{"formula": "AsS", "sg": "F-43m", "xc": "r2SCAN", "remark": "doubtful: it includes the strain energy of another functional's geometry", "energy relative to the C2/c phase [meV per atom]": 767.8}
{"formula": "Au2Ag2Ga", "sg": "Cmcm", "xc": "SevenNet-l3i5 (machine-learned potential)", "energy relative to the C2/c phase [meV per atom]": 16.61}
{"formula": "alpha-AgSbS₂", "sg": "C2/c", "case": "started as Cc", "xc": "r2SCAN", "energy relative to the C2/c phase [meV per atom]": 0.000}
{"formula": "Sb2O5", "sg": "Pbam", "xc": "SevenNet-0 (machine-learned potential)", "energy relative to the C2/c phase [meV per atom]": 63.66}